DFT results

1. tetragonal Ti5Pd2 (I4/mmm): mBEEF density of states within about 0.2 eV of the Fermi level 1.156 states/eV per atom
2. orthorhombic TiSiC2 (Pmm2): DFT (LDA) theoretical band gap 0.00 eV
3. cubic PuB12 (Fm-3m), uniaxial strain ∥ [001]: +2%: MACE-MPA-0 (machine-learned potential) energy relative to the unstrained cell 2.251 meV/atom, uniaxial stress, positive in tension 4.657 GPa
4. AuSnSb (P213), +3% biaxial strain in the (001) plane, other dimensions held: DFT-r2SCAN density of states within about 0.4 eV of the Fermi level 0.435 states/eV per atom, energy relative to the unstrained cell 24.11 meV/atom, mean in-plane stress, positive in tension 4.650 GPa